Calculated properties

- reaction Ir(C2H4)2(Cp)* → Ir(C2H4)2* + (Cp)* on Ir(211) precovered with 7.7 NH per nm², 1.82 nm² cell: rev-vdW-DF2 (remark: this method missed its lab check on clean surfaces' barriers; an adsorbate's ring lies on the surface, and has nearly left its metal) activation barrier from the adsorbed reactant 0.20 eV
- the reaction Rh(hfac)(CO)2* → Rh(hfac)(CO)* + CO* on Rh(211) precovered with 5.6 CH3 per nm², 1.78 nm² cell, hfac: hexafluoroacetylacetonate: optB88-vdW//rev-vdW-DF2 (remark: the same calculation in rev-vdW-DF2 missed its lab check on clean surfaces' barriers) activation barrier from the adsorbed reactant 0.39 eV, energy of the transition state relative to the gas-phase reactant -1.44 eV, energy of the transition state less that on the clean surface, both relative to the gas 2.30 eV
- dissociation of cyclic CH(SiH)CHCHCHCH* into (Cp)* + SiH* on Co/Si-terminated CoSi2(110): rev-vdW-DF2 (remark: this method missed its lab check) activation barrier from the adsorbed reactant 0.61 eV
- the reaction MoBr4* → MoBr3* + Br* on Mo(110) precovered with 14.3 Al per nm², 1.12 nm² cell: r2SCAN+rVV10//rev-vdW-DF2 (remark: the same calculation in rev-vdW-DF2 missed its lab check on clean surfaces' barriers; it may split as it lands) activation barrier from the adsorbed reactant 0.27 eV
- adsorbed CH2CHCH2 → adsorbed CH2CHCH + adsorbed H on θ-CuAl2(101) with Al/Cu termination: RPBE//rev-vdW-DF2 (remark: the surface itself rearranges) activation barrier from the adsorbed reactant 1.34 eV
- reaction chd* → cyclo[CH2CHCHCHCHCH]* + H* on Ru(0001) precovered with 2.9 tmm per nm², 1.02 nm² cell, chd: 1,3-cyclohexadiene, tmm: trimethylenemethane: r2SCAN+rVV10//rev-vdW-DF2 (remark: the same calculation in rev-vdW-DF2 missed its lab check on clean surfaces' barriers) activation barrier from the adsorbed reactant 0.44 eV, energy of the transition state relative to the gas-phase reactant -0.02 eV
- the reaction Ni(tmeda)Cl2* → Ni(CH3N(CH2)CH2CH2N(CH3)CH3)Cl2* + H* on Al/Ni-terminated NiAl(110) precovered with 21.9 Ni per nm², 1.64 nm² cell, tmeda: tetramethylethylenediamine: RPBE//rev-vdW-DF2 (remark: may include the slab's own magnetism; the program warned about an electronic state; an adsorbed state may be short-lived; may be bound too weakly, as this method favours another spin) activation barrier from the adsorbed reactant 0.95 eV
- elementary step CH3CCHC(CH3)O* → CH3C(O)CHCCH2* + H* at the Al/Ru-terminated (110) surface of RuAl: r2SCAN+rVV10//rev-vdW-DF2 (remark: the same calculation in rev-vdW-DF2 missed its lab check; the slab's lower magnetic state isn't used) activation barrier from the adsorbed reactant 0.26 eV